bare GaN(10-10), one impact of a neutral 15 eV Ar atom, incident along the normal, aimed at a point 0.1 Å from the middle of the widest gap between the top atoms, on a line that passes 1.64 Å from N at the top and 1.73 Å from Ga 0.3 Å below the top, slab at 0 K, at the moment of the greatest force on the projectile by r²SCAN (remark: not checked against measurements; one trajectory, not a mean) -> potential energy with respect to the substrate at rest and the projectile at infinite separation 10.04 eV
amorphous oxide with a metal composition of In:Ga:Zn = 10:1:1, O atom (bonded to 3 In and 1 Zn; 3.01 Å from the defect) at an O vacancy (charge +2; the missing O was bonded to 2 In and 2 Zn; nearest metals Zn at 2.2 Å, In at 2.3 Å, In at 2.5 Å, Zn at 2.5 Å and In at 3.4 Å) by r²SCAN (remark: not checked against measurements; a learned potential made the glass; without the cell's charged background, about 0.2 eV higher per unit of positive charge; with the core hole its sign may differ) -> initial-state O 1s core-level binding energy shift relative to the O average in the defect-free film 0.57 eV, initial-state oxygen 1s core-electron binding energy minus that of the same atom without the defect 0.17 eV
rutile (titanium dioxide), Ni_Ti, charge +1, spin 1/2, about C1 symmetry, nucleus: O with 1 Ni at 1.85 Å and 2 Ti at 2.19 to 2.24 Å, with the most spin by HSE (remark: this charge is never the stable one; the ground state is unsure) -> ¹⁷O HFC principal value Aii (lowest in magnitude) 66.8 MHz, intermediate-magnitude principal value of the ¹⁷O hyperfine tensor 85.1 MHz, largest-magnitude principal value of the ¹⁷O hyperfine tensor -319 MHz, core spin-polarisation contribution to A_iso(¹⁷O) 120 MHz
rutile tin dioxide (P4₂/mnm, No. 136), Tc_Sn, charge +1, spin 1, about C2h symmetry, nucleus: Tc with 6 O at 1.94 to 1.99 Å, part of the defect and with the most spin by PBEsol on HSE06 geometries (remark: transition-metal guests' couplings missed their lab check; the orbital term is left out, and may be large) -> isotropic hyperfine coupling constant a_iso of ⁹⁹Tc -182 MHz, ⁹⁹Tc dipolar hyperfine constant b (A∥ = a + 2b) 54.4 MHz
zinc oxide, Pt_Zn, charge-state-specific ground-state geometry by DD-r²SCAN (remark: not checked against measurements) -> lowest principal value of the force dipole tensor at defect charge q = +1, Fermi level at the top of the valence band (positive when it dilates the crystal) 3.0 eV, middle eigenvalue of the elastic dipole tensor, charge state +1, EF at the valence band maximum (positive for lattice expansion) 6.6 eV, P_max(q = +1, EF = E_VBM), largest eigenvalue of the elastic dipole tensor (positive = expansion) 16.3 eV
amorphous oxide with a metal composition of In:Ga:Zn = 1:2:1, Ga atom (bonded to 5 O at 1.89 to 2.11 Å), pristine structure from quench run 8 by HSE06 on r²SCAN geometries (remark: such values missed their lab check; a learned potential made the glass) -> C_Q(⁷¹Ga) -19.8 MHz
hydroxylated (101) face of α-cristobalite SiO₂ with 4.9 OH nm⁻² present as single silanols, band of the rock of CH3 bonded to Si (the higher in wavenumber of 2 such; 2 modes per cell) at the reacting site after the step O-H* + SiMe3(NEt2) → O-SiMe2(NEt2)* + CH4, cell covering 1.6 square nanometres by rev-vdW-DF2 (remark: such values missed their lab check in r2SCAN+rVV10; the product may have lower forms) -> intensity-weighted centroid of the harmonic frequencies 822 1/cm
non-crystalline Hf₂Si₂O₅N₂, reaction Hf-O + NH3 → Hf-NH2 + H-O of one molecule with one Hf-O bond, single site chosen for a low-energy product: bond length 1.96 Å, Hf under attack with 6 O neighbors, departing O with 2 Hf neighbors and a bond angle of 147° by r²SCAN on r²SCAN+rVV10 geometries (remark: not checked against measurements; a learned potential made the glass; other bonds change too; the search is unsure in glasses with a metal) -> energy of the pre-reaction complex relative to the gas-phase molecule and the bare glass -1.14 eV
a Si dangling bond (backed by two Si and one O) with added H near the interface of Al-doped HfO2/SiO2 on Si(001), 0.5 Å into the Si from interface 4, the lower (001) face of Si against SiO2 by r²SCAN (remark: one site in one model; a lower structure may be missing; the same calculation in HSE06 missed its lab check) -> binding energy (positive = bound) relative to interstitial H located 6.5 Å into the Si, with the Fermi level at the Si valence band maximum 2.36 eV, binding energy with respect to the hydrogen interstitial 6.5 Å deep in the silicon (positive when bound) for a Fermi level in the middle of the silicon band gap 2.74 eV, hydrogen binding energy relative to its interstitial position 6.5 Å into the silicon (Fermi energy at the conduction-band minimum of Si, positive if favourable) 2.71 eV
Zr in place of Hf at the (1̄11) twin boundary in m-HfO₂, Hf site at 0.8 Å from the boundary plane, net charge 0, 1 solute/1.32 nm² by r²SCAN (remark: not checked against measurements) -> energy of the segregated solute minus that of the solute on a substitutional site in bulk HfO₂ -0.05 eV
planar-constrained hexagonal h-GaN with 4.17% of the cations replaced by Mg and 4.17% by Sn, zero external stress, random alloy modelled by one Ga₄₄Mg₂Sn₂N₄₈ SQS by r²SCAN+rVV10 -> effective coordination number of Ga 3.5, average bond distance of Ga to its bonded neighbors 1.940 Å, effective coordination number of Mg 4.1, average bond distance of Mg to its bonded neighbors 2.076 Å, effective coordination number of Sn 4.5, average bond distance of Sn to its bonded neighbors 2.079 Å
reaction Ni(Me-amd)2* + H* → Ni(Me-amd)* + HMe-amd* on Al-terminated NiAl(100), HMe-amd: N,N'-dimethylacetamidine, Me-amd: N,N'-dimethylacetamidinate by rev-vdW-DF2 (remark: a lower path, on which other bonds change too, may exist; the barrier may be far too high, as the path may not begin at the reactant's lowest pose) -> Ni-N bond length in the transition state (breaking bond) 2.03 Å, length of the forming N-H bond in the transition state 1.45 Å, imaginary frequency of the transition state (magnitude, rigid slab) 923 1/cm, transition-state net Bader charge of the adsorbate -3.19 e, ΔZPE‡ (forward) 0.01 eV
bare hexagonal La₂O₃(0001) surface, C atom (bonded to N and 2 C, and to La of the surface) of intact adsorbed aniline, adsorption density 0.83 nm⁻² by r²SCAN+rVV10 -> interatomic distance between bonded C and N atoms 1.38 Å, r(C-C) 1.41 Å, interatomic distance of the C-La bond (adsorbate to substrate) 3.18 Å, z coordinate relative to the highest non-hydrogen atom of the slab without adsorbate 2.3 Å
hafnium silicate (I4₁/amd, No. 141), nearest-neighbor La_Hf–Y_Hf pair, charge 0, spin 1, about C1 symmetry, nucleus: O with 1 Si at 1.65 Å and 1 Hf at 2.09 Å, with the most spin by HSE (remark: the defect's images may have set the spin's place) -> ¹⁷O HFC principal value Aii (lowest in magnitude) 17.9 MHz, intermediate-magnitude principal value of the ¹⁷O hyperfine tensor 18.5 MHz, largest-magnitude principal value of the ¹⁷O hyperfine tensor -120 MHz, core spin-polarisation contribution to A_iso(¹⁷O) 38.9 MHz
amorphous oxide with a metal composition of In:Ga:Zn = 1:4:1, O atom (bonded to 1 In and 3 Ga; 3.73 Å from the defect) at interstitial H (charge +1; as a hydroxyl; nearest metals Zn at 2.4 Å, Ga at 2.5 Å, Ga at 2.5 Å, In at 2.7 Å and In at 2.8 Å) by r²SCAN (remark: such values missed their lab check; a learned potential made the glass) -> ¹⁷O quadrupole coupling C_Q (eQV_zz/h) 2.93 MHz, EFG asymmetry parameter η 0.41
(0001) face of β-Si₃N₄ bearing 6.0 NH₂ and 6.0 NH per 100 Å², reaction N-H* + SiBr4 → N-SiBr3* + HBr (first ligand exchange), calculated in a cell of 1.50 square nanometers by HSE06-D3(BJ)//r²SCAN+rVV10 (remark: r2SCAN+rVV10 missed its lab check on barriers) -> E_act (adsorbed reactants → TS) 0.29 eV, barrier height measured from the separated reactants -0.29 eV, reverse barrier, transition-state energy minus that of an intermediate 0.47 eV